Calculated properties

* rhombohedral molybdenum disulfide, Pd atom occupying a Mo lattice site: hybrid DFT (HSE06) nearest-neighbour distance dNN of Pd (neighbour: S), charge 0 2.31 Å, Pd displacement from the ideal lattice site, charge state 0 0.53 Å, nearest-neighbour distance dNN of Pd (neighbour: S), charge -1 2.31 Å, Pd displacement from the ideal lattice site, charge state -1 0.60 Å, nearest-neighbour distance dNN of Pd (neighbour: S), charge -2 2.30 Å, Pd displacement from the ideal lattice site, charge state -2 0.61 Å
* zincblende zinc sulfide, Pd at an interstitial site: DD-RSH-CAM nearest-neighbour distance dNN of Pd (neighbour: S), charge +2 2.45 Å, nearest-neighbour distance dNN of Pd (neighbour: Zn), charge +1 2.55 Å, nearest-neighbour distance dNN of Pd (neighbour: S), charge 0 2.39 Å